Simulation summary

At the HSE06 level, the (O$_\text{N}$–O$_\text{N}$) defect complex in aluminum nitride (AlN) (charge -1, spin 1/2, about C1 symmetry, nucleus: Al with 4 N at 1.87 to 1.90 Å, 3.2 Å from the atom with the most spin) (remark: this charge is never the stable one) shows a quadrupole coupling eQVzz/h of ²⁷Al of 2.17 MHz, a field-gradient asymmetry η of 0.87, a net spin on the atom (in its Voronoi cell) of 0.009 electrons, a net s spin on the atom (in its PAW sphere) of 0.003 electrons, a net p spin on the atom (in its PAW sphere) of 0.003 electrons and a net d spin on the atom (in its PAW sphere) of 0.001 electrons.